DFT results

When Co4PdPt3 (C2/m) is calculated with r²SCAN+SOC, the anisotropy constant K is 2.75 MJ/m³, the magnetic anisotropy energy (MAE) is 0.46 meV per magnetic atom, the anisotropy field is 6.8 T, the dimensionless magnetic hardness (κ) is 1.83 and the theoretical (BH)_max is 206 kJ/m³.
When Ti₃TeCl₇ (P3m1) is calculated with r²SCAN+U+rVV10 shifted to the HSE06 gap, the n∞ is 2.13, the optical dielectric constant is 4.53, the real refractive index (589 nm) is 2.37, the zero-frequency electronic birefringence Δn(0) is 0.138, the birefringence value (Δn) at λ = 589 nm is 0.337 and the optical absorption edge at 1 μm⁻¹ (direct transitions only) is 2.36 eV.
When R-3m As(0001) on R-3c GaF3(0001) is calculated with r²SCAN+rVV10 with HSE06 band edges (remark: this method failed a lab check: a barrier's change between two metals on one substrate), the electron Schottky barrier is 0.21 eV.
When anti-Ruddlesden-Popper Ca₄Sb₂O (I4/mmm) is calculated with HSE06+SOC, the intrinsic Seebeck coefficient at 600 K with DOS scattering is -729 μV/K.
When a random substitutional alloy of Cu₂Cd₀.₇₅Mn₀.₂₅SnS₄ (I4̄2m) is calculated with DFT-r2SCAN, the net spin magnetization is 0.00 μB/atom.
When Rb₂HgUCl₆ (P2₁/m) is calculated with r²SCAN+rVV10, the spontaneous magnetization is 0.069 T.
When Cu3GeO2(PO4)2 (P21/m) (at 600 K) is calculated with DFT-r2SCAN, the Γ_4ph as a percentage of Γ_total for heat-carrying phonons is 25 and the off-diagonal contribution to lattice thermal conductivity in percent is 39.
When substitutional Mg on the Tm site in RbTmP₄O₁₂ (P2₁/c) (at the allowed chemical potentials that minimize its formation energy) is calculated with r²SCAN with HSE06 band edges (remark: further charges may be stable), the defect formation energy E^f for a mid-gap Fermi level is 0.26 eV.